First-principles data

When rhombohedral GaRu₄Ge₃ in R3, no. 146 is calculated with SevenNet-l3i5 (machine-learned potential), the frequency of the lowest Γ-point optical mode (negative values denote imaginary frequencies) is 85.62 cm^-1.
We ran LAK on trigonal AlGaNAs in P3m1, no. 156 and found that its density of states within about 0.2 eV of the Fermi energy is 0.098 states/eV per atom.
We ran r2SCAN meta-GGA on monoclinic Bi₂Ba₂O₇ in C2/m, no. 12 (-2.4% biaxial strain in the (010) plane) and found that its CBM effective mass is 0.62 m₀.
We ran HSE06 hybrid DFT on trigonal RhNiCsCl₆ in P-31m, no. 162 (+4.5% shear strain between [11-20] and [1-100]) and found that its maximum local spin moment is 1.511 μ_B.
We ran mBEEF on tetragonal SnNi₆Cr in P4/mmm, no. 123 and found that its density of states within about 0.2 eV of the Fermi energy is 0.975 states/eV per atom, its degree of spin polarisation around EF is 2.74 % and its maximum local spin moment is 2.569 μ_B.
We ran vdW-DF3-opt2 on a two-dimensional (2D) nanosheet of ordered Sn₀.₅Ge₀.₅As₂Se₄ (remark: doubtful: it includes the strain energy of another functional's geometry) and found that its heat of formation is -0.1 eV/atom.
When NpAsTe in P4/nmm (+3% uniaxial strain along [001], other dimensions held) is calculated with DFT-LDA, the density of states within about 0.2 eV of the Fermi energy is 3.015 states/eV per atom, the degree of spin polarisation around EF is 93.48 % and the maximum local spin moment is 3.559 μ_B.
When rhombohedral SnLiNaTeO₆ in R3, no. 146 is calculated with SevenNet-l3i5 (machine-learned potential), the frequency of the lowest Γ-point optical mode (negative values denote imaginary frequencies) is 126.9 cm^-1.
We ran MGGAC on hexagonal InZr₂N in P6₃/mmc, no. 194 (-1% uniaxial strain along [0001]) and found that its density of states within about 0.2 eV of the Fermi energy is 0.401 states/eV per atom.
We ran DFT (PBEsol) on hexagonal WV₂CrN₄ in P-6m2, no. 187 (-1.5% uniaxial strain along [0001]) and found that its average volume per atom is 9 Å³ per atom.
When cubic NaCs₂AsF₆ in Fm-3m, no. 225 is calculated with DFT-LDA, the computed minimum direct band gap is 4.660 eV.
We ran HSE06 hybrid DFT on orthorhombic Fe₃Mn in Pmma, no. 51 (+3% uniaxial strain along [100]) and found that its density of states within about 0.2 eV of the Fermi energy is 0.368 states/eV per atom, its degree of spin polarisation around EF is -47.36 % and its maximum local spin moment is 3.587 μ_B.